Simulation summary

crystal; space group; case; method; remark; result
2H-moly disulfide; -; complex of chlorine replacing sulfur and carbon replacing sulfur (Cl_S–C_S), 2H polytype, at the measured lattice, charge +1, atom: Mo with 1 C at 2.01 Å, 4 S at 2.40 to 2.41 Å and 1 Cl at 2.52 Å, 2.0 Å from the defect; HSE06 ΔSCF on r2SCAN geometries; such values missed their lab check, which had only other elements; ΔBE(Mo 3d) vs. defect-free bulk 0.45 eV
bixbyite diindium trioxide; #206; complex of zinc replacing indium and molybdenum replacing indium (Zn_In–Mo_In), charge +2, on the In site with 6 O at 2.13 to 2.23 Å, atom: Mo with 6 O at 1.81 to 2.18 Å, part of the defect; PBEsol ΔSCF on r2SCAN geometries; "such values missed their lab check, which had only other elements; less sure, as charge may have moved towards the hole"; Mo 3d core-level binding energy shift relative to substitutional Mo on the In site in charge state +3 -0.46 eV
1L MoS2 covered by amorphous HfO2; -; "Mo atom (bonded to 5 S at 2.36 to 2.40 Å and 1 Cl at 2.81 Å; bonded to the added Cl; 3.0 Å into the monolayer MoS2 from the other interface) at Cl on S's site with added H (charge 0; spin moment 2 μB; 0.5 Å into the monolayer MoS2 from the interface) in a stack"; PBEsol ΔSCF on HSE06+D3(BJ) geometries; "atoms' shifts narrowly missed their lab check; one small model of the interface; the mean of any spin-split line"; ΔEB(Mo 3d) relative to the same atom in the defect-free system -0.68 eV